Calculated properties

Within rVV10, a sheet of Zr2NbTe6 (C2/m) (1 layer) is found to have a formation energy of -0.53 eV/atom. Zn4Sc3Si2 (P-62m, No. 189) was studied in r2SCAN+D3(BJ)-ATM, where its formation energy equals -0.63 eV/atom. Within rev-vdW-DF2, Ba2SnPbRh2Ge4 (Amm2) (remark: doubtful: it includes the strain energy of another functional's geometry) is found to have a formation energy of -0.54 eV/atom. WSnF5 (C2/c) was studied in r²SCAN, where its formation energy equals -2.07 eV/atom. In4CuPt2 (R-3m, No. 166) was studied in GGA-PBEsol, where its formation energy equals -0.31 eV/atom. Pt7Cr (Fm-3m, No. 225) was studied in optB86b-vdW (remark: doubtful: it includes the strain energy of another functional's geometry), where its formation energy equals -0.09 eV/atom. Cr2Mn3RbS8 (C2/m, No. 12) was studied in SevenNet-l3i5 (machine-learned potential), where its formation energy equals -0.74 eV/atom. Within BEEF-vdW, Nb2CoIr5 (I4/mmm) is found to have a formation energy of -0.53 eV/atom.